Simulation summary

Crystal; Symmetry; System; Theory; Remark; Result; experimental value
LaRhGe; C2/m; -; PET-OMat-S (machine-learned potential); -; min. optical phonon freq. at Γ (imag. as negative) 65.27 1/cm; -
Ge2Bi2Te5; P1; Br substituting for Te (site 10 of 10), 1 in 20; hybrid DFT (HSE06); doubtful: it includes the strain energy of another functional's geometry; energy of substitution -0.21 eV; -
Zr4AuSnC2; #187; neutral C-site vacancy (V_C), 32-atom supercell; DFT (PBEsol); -; density of states within about 0.4 eV of the Fermi energy 0.551 states/eV per atom; -
(010) Au2Ag6Sb surface; #71; film 8.7 angstroms in thickness; WC; doubtful: it includes the strain energy of another functional's geometry; surface energy 1.16 J m-2; -
CaMg2Hf9N3; #164; -; DFT (r2SCAN); -; ΔEf -0.60 eV/atom; -
D022 VAl3; I4/mmm; -; BEEF-vdW; -; density of states within about 0.4 eV of the Fermi energy 0.297 states/eV per atom; -
Ag7Cu; #65; -; PET-OMat-S (machine-learned potential); -; min. optical phonon freq. at Γ (imag. as negative) 46.58 1/cm; -
AuSn3; C2; neutral Au vacancy (site 2 of 3), 32-atom cell; HISS; -; density of states within about 0.4 eV of the Fermi energy 0.367 states/eV per atom; -
InGaAs2; P-4m2; (100) surface, 10.4 Å film; PET-MAD-S 1.6 (machine-learned potential); -; surface energy 0.60 J m-2; -
CdS (cadmium(II) sulfide); #160; (11-20) face, film 10.3 angstroms in thickness; DFT (r2SCAN); -; computed Eg 2.11 eV; bulk CdS (wurtzite, P63mc): band gap 2.42 eV (at Γ)
BaAg2SiSe2Te2; C2; -; DFT (r2SCAN); -; CBM effective mass 0.44 m₀; -
(001) Ni2PtF8 surface; #12; film 4.2 angstroms in thickness; DFT (PBEsol); not the ground state; CBM depth below vacuum 5.86 eV; -
TaCo8; #139; -; DFT (r2SCAN); -; "unit-cell edge length a 7.600 Å; cell parameter along the c axis 3.552 Å; ρ_calc 10.56 g/cm³; average nearest-neighbor distance 2.423 Å; shortest interatomic contact 2.403 Å"; -
RbSe; #157; Bi-for-Se substitution (Bi_Se) (site 2 of 2), site fraction 1/18; DFT (r2SCAN); -; "unit-cell edge length a 9.406 Å; cell parameter along the c axis 6.288 Å; ⟨dNN⟩ at the dopant site 2.688 Å; relative variation of the volume per atom 1.896 %"; -
Hf3Zr3MnSn2; #157; -; hybrid DFT (HSE06); -; density of states within about 0.4 eV of the Fermi energy 0.745 states/eV per atom; -
MgLa2YO; #123; S-for-O substitution (S_O), site fraction 1/6; DFT (PBEsol); -; energy of substitution 2.48 eV; -
ordered In0.8Ga0.2As0.2Sb0.8; #44; neutral Sb-site vacancy (V_Sb) (site 2 of 4), 30-atom simulation cell, with respect to the elemental phases; DFT (r2SCAN); -; E_form 2.69 eV; -
KLuO2; P63/mmc; (11-20) surface, 5.0 Å film; optPBE-vdW; -; CBM depth below vacuum 2.03 eV; -
MnIr2Al4; R-3m; (0001) surface, 20.1 Å film; PBEsol+DMFT; -; "maximum dynamically screened moment of a d shell in the paramagnetic state 3.141 μ_B; max. instantaneous d moment 3.353 μ_B"; -
Sr2Ag; I4/mcm; (101) surface, 15.8 Å film; r2SCAN+SOC; doubtful: it includes the strain energy of another functional's geometry; surface energy 0.44 J m-2; -
(11-20) AuSb surface; #166; film 8.2 angstroms in thickness; rev-vdW-DF2; -; computed Eg 0.00 eV; -
ordered In0.5Ga0.5P; #166; -; r2SCAN+rVV10; -; cell volume per atom 22.9 Å3/atom; -
Ba3RhC3N3; P63/m; (0001) surface, 5.7 Å film; HISS; -; computed Eg 0.52 eV; -
IrRh5Pt4; #123; Au-for-Rh substitution (Au_Rh) (site 1 of 3), dopant: Au, 20%; BEEF-vdW; -; density of states within about 0.4 eV of the Fermi energy 1.512 states/eV per atom; -
ordered CdSe0.75Te0.25; #115; neutral Te-on-Se antisite (Te_Se) (site 2 of 2), 32-atom supercell; DD-r2SCANH; -; "computed widest gap in the density of states around EF 1.676 eV; computed highest occupied to lowest unoccupied eigenvalue gap 1.676 eV"; -
Y2PtSi; -; (001) film, about 7 Å thick (on the ordered crystal's own axes); hybrid DFT (HSE06); -; electron work function 2.51 eV; -
(100) Y2Pt2Bi surface; #127; film 11.8 angstroms in thickness; r2SCAN+SOC; doubtful: it includes the strain energy of another functional's geometry; surface energy 1.21 J m-2; -
beta-nickel(II) oxalate; -; Co-for-Ni substitution (Co_Ni), site fraction 1/4; hybrid DFT (HSE06); not the ground state; "computed widest gap in the density of states around EF 4.333 eV; computed highest occupied to lowest unoccupied eigenvalue gap 4.333 eV; net spin magnetization integrated over the cell 9 μ_B; largest local magnetic moment (spin contribution) 2.692 μ_B"; -
TiTaCo2Al4; #25; neutral Ti-site vacancy (V_Ti), 32-atom simulation cell, with respect to the elemental phases; optB86b-vdW; doubtful: it includes the strain energy of another functional's geometry; E_form 3.27 eV; -
CaCu5-type YbNi5; -; -; PBEsol+SOC; 4f moments left out; "density of states within about 0.4 eV of the Fermi energy 1.454 states/eV per atom; largest local magnetic moment (spin contribution) 0.443 μ_B; magnitude of the largest atomic orbital magnetic moment 0.043 μ_B"; -
ordered Sr0.5Ca0.5RhGe; #99; Ta-for-Ca substitution (Ta_Ca), site fraction 1/4; hybrid DFT (HSE06); -; density of states within about 0.4 eV of the Fermi energy 0.374 states/eV per atom; -
Sn2Ge2S3Se5; -; Ga substituting for Ge (next to 2 S and 4 Se) in a sheet, 1 in 4; DFT (PBEsol); doubtful; electron work function 6.06 eV; -